First-principles data

Zn2PdRh (P4/mmm) / r²SCAN / ε_1 at 633 nm: -4.5 / imaginary dielectric function ε_2(633 nm): 19
FePt3 (I4/mmm) / r²SCAN / maximum ρλ over the transport axes: 11.9 ×10⁻¹⁶ Ω m² / current spin polarisation P: 24 %
CsBi3S5 (Pnma) / r²SCAN+rVV10 shifted to the HSE06 gap / refractive index n along [100] at λ = 589 nm: 3.52 / index of refraction along b at a wavelength of 589 nm: 3.63 / c-axis refractive index at 589 nm: 3.54
GaRh4Si3 (R3) / r²SCAN / ΔE_f: -0.77 eV per atom
Li2RbSb (Pmmn) / r²SCAN+rVV10 / E(VB) − E(VB−1): 0.39 eV
C20H14N2 (P-1) / r²SCAN+rVV10 / density-of-states mass of conduction electrons: 10 m_0 / effective DOS N_c (T = 300 K): 8.2e+20 per cm³ / splitting between the lowest and second-lowest conduction bands: 0.30 eV / effective mass of holes: 10 m_0 / valence-band density-of-states effective mass: 12 m_0 / effective valence band density of states (300 K): 1e+21 per cm³
La2SbO2 (I4/mmm) / r²SCAN / bare Drude plasma energy: 4.06 eV / lowest of the three principal unscreened plasma energies: 0.19 eV / lowest plasmon frequency: 2.01 eV / width Δ(ħω) of the transparency band above the plasmon: 0.75 eV / absorptance averaged over the solar spectrum in the opaque limit: 54 % / luminous transmittance of a 10 nm thick film: 95 %
RuPuB4 (Pbam) / r²SCAN / calculated band gap: 0.00 eV